Formula	Case	Functional	Remark	A_iso(11B) of the atom with the highest spin population, q = -1 [MHz]
a Si dangling bond (backed by three Si) with B in place of the Si near the interface of HfSiO4 on Si(001)	0.6 Å into the Si from interface 2, the lower (001) face of Si against HfSiO4	DFT-HSE06	one site in one model; this method missed its lab check	56.7